[TASK] extra O atom at an interstitial site near the amorphous HfO2/amorphous InGaZn4O7 interface, distance to interface 1 = 0.5 Å, in a-InGaZn4O7, CN(O) = 2 at q = +2, CN(Hf) = 2 and CN(Zn) = 1 at q = -2 (remark: one site in one model; the glass itself may hold the carrier; the defect moves or rebonds away from this site; its depth differs with its charge; the same calculation in HSE06 missed its lab check): transition level above valence band of amorphous InGaZn4O7 (+2/0) = 0.11 eV
[HISS] N substituting for O near the a-Al2O3/a-InGaZn4O7 interface, within non-crystalline InGaZn4O7, 2.2 Å from interface no. 1 (remark: one site in one model; includes a wider rearrangement of the stack; the same calculation in HSE06 missed its lab check): transition level above valence band of amorphous InGaZn4O7 (+5/+4) = 1.46 eV, transition level above valence band of amorphous InGaZn4O7 (+4/0) = 1.89 eV